Computed values

When a Se_Sb center in B₅P₂AsSb₂ (space group C2, no. 5) (1/8 substitution) is calculated with mBEEF (remark: doubtful: it includes the strain energy of another functional's geometry), the substitutional energy is 1.1 eV. We ran HSE06 on Na substituting for Zr in HfZr2NbN4 (space group P4/mmm) (1 in 8) (remark: doubtful) and found that its substitutional energy is 2.4 eV. When an Au_Pd center in BaPd₃Ga₂ (space group P6/mmm, no. 191) (1/18 substitution) is calculated with vdW-DF3-opt2 (remark: doubtful: it includes the strain energy of another functional's geometry), the substitutional energy is 0.7 eV. When Ca substituting for Zn in ZnCN2 (space group C2) (1 in 8) is calculated with HSE06 (remark: doubtful: it includes the strain energy of another functional's geometry), the substitutional energy is -2.5 eV. We ran r2SCAN on a Pb_Tl center in MgTl₂CoF₆ (space group Fm3̄m, no. 225) (1/6 substitution) (remark: doubtful: the run may have ended in a false, metastable or unconverged electronic or spin state) and found that its substitutional energy is -0.4 eV. We ran LDA on a Zn_In center in ScInS₂ (space group R3̄m, no. 166) (1/7 substitution) (remark: doubtful: it includes the strain energy of another functional's geometry) and found that its substitutional energy is 1.3 eV. When a B_Ge center in scheelite-type ZrGeO₄ (1/8 substitution) is calculated with PBEsol, the substitutional energy is 1.6 eV. We ran PET-MAD-S 1.6 (machine-learned potential) on a Cd_Zr center (6-fold site) in Zr₃AlC₂ MAX phase (1/18 substitution) and found that its substitutional energy is 5.6 eV. We ran r2SCAN on an As_P center in Hf₂NiP (space group P1̄, no. 2) (1/8 substitution) and found that its substitutional energy is 0.8 eV. We ran OFR2 on Au substituting for Pd in Sc3Pd2Al3Si (space group P31m) (1 in 12) (remark: doubtful: it includes the strain energy of another functional's geometry) and found that its substitutional energy is 0.3 eV. We ran HSE06 on F substituting for S in NbS (space group P-3m1) (1 in 18) and found that its substitutional energy is -0.4 eV. When a W_Fe center (4-fold site) in Fe₃O₄ (space group Fd3̄m, no. 227) (1/12 substitution) is calculated with HSE06 (remark: doubtful: it includes the strain energy of another functional's geometry), the substitutional energy is -6.4 eV. We ran r2SCAN on a Si_Al center (site 1 of 2) in MgFeRh₄Al₂ (space group P4/mmm, no. 123) (1/8 substitution) and found that its substitutional energy is 0.2 eV. We ran PBEsol on Fe substituting for W in WTi2VC4 (space group R-3m) (1 in 4) and found that its substitutional energy is 1.4 eV. We ran r2SCAN on a N_O center (next to 2 Sn and 2 Zn) in Zn₄HfSnO₈ (space group P2/m, no. 10) (1/16 substitution) and found that its substitutional energy is 4.7 eV. When a Sr_La center in LaAl₃O₆ (space group C2/c, no. 15) (1/4 substitution) is calculated with HSE06, the substitutional energy is 4.4 eV.